{"compound": "SiHMe3 adsorbed on hydroxylated α-Al2O3(0001), with 15.3 bridging OH per nm²", "system": "coverage 0.73 per nm², intact", "method": "r2SCAN+rVV10", "q_ads (Bader, net) [e]": 0.01, "vacuum level shift ΔE_vac due to adsorption [eV]": -0.11}
{"compound": "a-In–Ga–Zn–O with cation ratio In:Ga:Zn = 1:2:1", "system": "O atom (bonded to 1 In and 2 Ga at 1.85 to 2.19 Å), defect-free, quenched sample 3", "method": "r2SCAN with semicore states", "remark": "such values missed their lab check; a learned potential made the glass", "¹⁷O quadrupolar coupling constant C_Q [MHz]": -4.75}